first transition state in the aqueous cleavage of the Si-Si bond of SiH-Si at a corner of a ten-atom cage cut from silicon and capped with H, as on a (111) face (a cluster model of silicon) by HF, 3 further explicit waters, etchant at 1 mol/L, associative path; at this point: Si-F forms and 2 H transfers
functional: B3LYP-D4/C-PCM
Si–Si distance to the leaving group: 2.345 angstrom
abs(ν_imag): 240 cm⁻¹
Si-F distance (forming bond): 1.967 angstrom
entering group–reaction centre–leaving group angle: 88 degrees

clean monoclinic ZrO2(-111) surface, surface Zr atom (bonded to 6 O, and to I of the adsorbate; 1.3 Å below the adsorbate-free surface's top heavy atom; one of 3 alike) beside reacted SiH2I2 (split into H2ISi (on O and Zr) and I (on Zr)), coverage 0.75 per nm²
functional: r2SCAN on r2SCAN+rVV10 geometries
remark: other products may be lower
Bader effective charge of zirconium in the ground state: 2.59 e
Bader charge on Zr in the core-hole state, including the charge of the hole: 2.58 e
range of initial-state Zr 3d5/2 core-level shifts among like atoms (max − min): 0.35 eV

amorphous In-Ga-Zn-O (In:Ga:Zn = 3:1:2), O atom (bonded to 1 Ga and 2 Zn; 3.75 Å from the defect) at interstitial H (charge -1; as a hydroxyl; nearest metals Zn at 2.3 Å, In at 2.4 Å, In at 2.7 Å, In at 2.8 Å and In at 3.0 Å)
functional: HSE06 on r2SCAN geometries
remark: such values missed their lab check; a learned potential made the glass; metals trap two of the electrons, and in HSE06 such forms are almost never as stable as charge +1; includes a lasting rearrangement of the glass
NQCC C_Q for ¹⁷O: -4.98 MHz

amorphous In-Ga-Zn-O (In:Ga:Zn = 1:3:6), O atom (neighbours Zn at 1.91 Å (which has 4 O), Zn at 1.98 Å (4 O), Zn at 1.99 Å (4 O), Zn at 2.08 Å (5 O)), defect-free, quenched sample 1, 1 eV broadening, energy scale calibrated to ZnO's measured peak
functional: r2SCAN with a full core hole
remark: such values missed their lab check; a learned potential made the glass
O K-edge absorption onset at a cross section of 0.25 Mb: 532.00 eV
center of gravity of the O K-edge absorption from 528 to 548 eV: 538.43 eV
energy of the sole O K-edge XANES peak: 536.0 eV

AlCl(NiPr2)⁺ formation from gas-phase AlCl2(NiPr2) (e⁻ + AlCl2(NiPr2) → AlCl(NiPr2)⁺ + Cl + 2e⁻)
functional: r2SCAN-D4//ωB97X-D3(BJ)
remark: not checked against measurements
E_th (thermochemical, 0 K): 11.25 eV

(0001)-cut slab of B4 (wurtzite, P63mc) GaN with 4 cationic layers and vacuum on both sides, 2×2 cell, with 1 × (N³⁻ added on the positive face and N³⁻ taken off on the negative face) per 35 Å² cell
functional: r2SCAN+rVV10
remark: not checked against measurements
effective coordination number in cation layer 1, counted from the positively polarized surface: 3.7
effective coordination number in cation layer 2, counted from the positively polarized surface: 3.9
effective coordination number in cation layer 3, counted from the positively polarized surface: 4.0
effective coordination number in cation layer 4, counted from the positively polarized surface: 3.1

adsorbate-free Mo(110), N atom (bonded to 2 H, and to 2 Mo of the surface) of intact adsorbed NH2, coverage 0.89 per nm²
functional: RPBE ΔSCF on r2SCAN+rVV10 geometries
remark: not checked against measurements
XPS chemical shift of N 1s vs. N bonded to 3 H in NH3(g) (adsorbate-free surface work function added): -3.03 eV

the reaction cyclo[C(CHC)CHCHCHCH]* → CHCHC(CHC)CHCH* on Co(0001)
functional: RPBE//rev-vdW-DF2
remark: not checked against measurements
ΔE_rxn (species adsorbed separately): 0.52 eV

insertion channel of the gas-phase SiCl2 + NbF5 reaction leading to Nb(SiCl2F)F4
functional: ωB97X-D3(BJ)
R_Nb–F (reacting bond in reactant 1): 1.87 angstrom
Mayer bond order of the first reactant's reacting niobium–fluorine bond: 0.93
Nb Hirshfeld charge (first reactant): 1.16 e

aqueous conversion of [Cu(C5H5N)(H2O)2]⁺ (distorted T-shaped, singlet, ligand bound by 1 ring N) to [Cu(C5H5N)(H2O)]⁺ (linear, singlet, ligand bound by 1 ring N), balanced by liquid water; ligand, in any protonation state: pyridine
functional: LC-ωPBE-D3(BJ)/SMD//B3LYP-D4 with no outer waters
remark: not checked against measurements
standard Gibbs energy change at 25 °C: -5.4 kJ/mol

polar orthorhombic (Pca21) ZrO2 with Sc on 3.12% of the cation sites and F on 1.56% of the anion sites, stress-free, one quasi-random Zr31ScO63F cell, uniform polarization reversal through the tetragonal structure
functional: LDA
remark: the same calculation in r2SCAN+rVV10 missed its lab check; real films switch at far lower fields
homogeneous-switching coercive field from the path's steepest slope, forward: 11.3 MV/cm
intrinsic E_c from the steepest slope of the path (backward): 10.6 MV/cm

an α-In2Se3-type monolayer of Ga2Se3, at -4% biaxial strain, in a form that is polar, but stacked as AbBaC, on the polar form's lattice
functional: LDA
remark: not checked against measurements; the gap closes away from the polar form, so it's sensitive to the k-mesh
energy relative to the polar form: 24.92 meV per 5-atom cell